Computed values

Calculations on Pr2Sn2O7 (praseodymium stannate) (Fd-3m, #227) with r²SCAN yield a shear modulus μ of 92 GPa and an E of 236 GPa.